DFT results

Compound	Space group	System	Method	Average nearest-neighbor outward relaxation at the defect site [Å]	Largest displacement of a host atom [Å]
AlGaZnSe₃Te	P1, #1	Al(Zn)×, supercell of 35 atoms	r2SCAN	-0.042	0.074
Ni₇Nb	P6̄m2, #187	V(Ni)× (site 3 of 3), supercell of 24 atoms	r2SCAN	-0.024	0.127
Ba4P2S	I41/amd	neutral Ba vacancy, 28-atom cell	r2SCAN	0.619	2.074
Mg2Cd5STe6	Cm	neutral Cd vacancy (site 5 of 5), 28-atom cell	r2SCAN	-0.109	0.306
CaRbH₆N₃	C2/c, #15	V(H)× (site 2 of 3), supercell of 44 atoms	PBEsol	0.094	0.757
Cd₂Mg₂Se₃Te	R3m, #160	Te(Cd)× (next to 1 Se and 3 Te), supercell of 32 atoms	r2SCAN	0.151	0.542
Hf2Zr3Sb3	P63/mcm	neutral Sb vacancy, 32-atom cell	r2SCAN	-0.112	0.416
MoTa₂Zr₂C₅	C2/m, #12	Mo(Ta)×, supercell of 30 atoms	r2SCAN	0.025	0.035
V₃Mn₂O₈	C2/m, #12	Mn(V)× (site 1 of 2), supercell of 26 atoms	r2SCAN	-0.017	0.039
CdPb₂STe₂	P3̄m1, #164	Pb(Te)×, supercell of 24 atoms	r2SCAN	0.038	0.168
KNaIn2I4	P2/m	neutral In-on-Na antisite, 32-atom cell	HSE06	0.148	0.162
VTiW₂O₈	Imm2, #44	Vac(W)× (site 1 of 2), supercell of 36 atoms	r2SCAN	0.148	0.380